Within r²SCAN+D3(BJ)-ATM, C incorporated on the B sublattice in Hf2Ru6B (Fm-3m, no. 225) (1-in-4 replacement) is found to have a density of states within about 0.4 eV of the Fermi level of 1.007 states/eV per atom.
Within r2SCAN, a (010)-oriented Ta2Nb3Ru surface (Cmmm, no. 65) (t_film = 6.8 Å) is found to have a surface energy of 2.56 J/m².
P incorporated on the Se sublattice in Ba4SbSe2Br (I4/mmm, no. 139) (1-in-8 replacement) was studied in PET-OMat-S (machine-learned potential), where its substitution energy equals 2.47 eV.
Within MACE-MPA-0 (machine-learned potential), Ti2Ni2CuAl5 (P4/mbm) is found to have a shear modulus (Hill average) of 54.64 GPa, a Young's modulus (Hill average) of 144.6 GPa, an elastic constant C11 of 171.0 GPa, an elastic constant C12 of 121.6 GPa, an elastic constant C13 of 106.0 GPa and an elastic constant C33 of 223.9 GPa.
Within HSE06, TiAuIn2 (P4/mmm, no. 123) is found to have a density of states within about 0.4 eV of the Fermi level of 0.452 states/eV per atom.
I incorporated on the Se sublattice in Hg4S2SeTe (Pmm2, no. 25) (1-in-4 replacement) was studied in N12, where its theoretical gap between filled and empty levels equals 0.000 eV.
A 2D form of TaPtS2Se2 (Cm, no. 8) (layer count 4) was studied in HSE06+D3(BJ) (remark: doubtful), where its work function equals 4.72 eV.
Co substituting for Ag in AgNCO (R-3) (1 in 6) was studied in HSE06, where its substitution energy equals -0.45 eV.